With PET-OMAD-S (machine-learned potential), we obtain for ordered LiTa0.5Nb0.5O3 (R3, rhombohedral) (+1.5% biaxial strain in the (0001) plane) an atomic volume of 11.3 Å3/atom.

Calculations on W5Ge3 (P63/mcm, hexagonal) (+2.25% biaxial strain in the (0001) plane, other dimensions held) with rev-vdW-DF2 yield a DOS within ~0.4 eV of E_F of 0.730 states/eV per atom.

With LDA, we obtain for ScCu (Pm-3m, cubic) (on the lattice of YCu) a DOS within ~0.2 eV of E_F of 0.781 states/eV per atom and an average v_F of 4.415 10⁵ m/s.

Calculations on Y2Sc2InN5 (R3m) with PBE (remark: doubtful: it includes the strain energy of another functional's geometry) yield a formation energy of -1.36 eV per atom.

With PBEsol, we obtain for SrAl2SnO6 (R32, rhombohedral) a calculated energy gap of 0.67 eV.

With rev-vdW-DF2, we obtain for bismuth(III) bromide (BiBr3) (P6322, hexagonal) (-1.5% biaxial strain in the (0001) plane) (remark: doubtful) an electron band mass of 0.57 m_0.

With GW (G0W0 from PBE), we obtain for AlBN2 (P3m1, trigonal) a calculated minimum direct energy gap of 6.654 eV.

Calculations on TaNbO5 (Pmn21, orthorhombic) (+1.5% biaxial strain in the (001) plane) with PBEsol yield a calculated minimum direct energy gap of 2.872 eV.